1. clean β-Ga₂O₃(010) surface, surface Ga atom (bonded to 5 O; 1.7 Å below the adsorbate-free surface's top heavy atom) beside the adsorbed product of the step Hf(NMe2)4 → Hf(NMe2)3* + NMe2*, coverage 0.73 per nm²: PBEsol ΔSCF on r²SCAN+rVV10 geometries (remark: its lab check passed, but had no case like this; the surface is metastable, as it has a lower form; its calibration, in a metal, may not carry over; the product may have lower forms) EB(Ga 2p3/2) (adsorbate-free surface E_vac = 0, calibrated to one experimental line) 1123.44 eV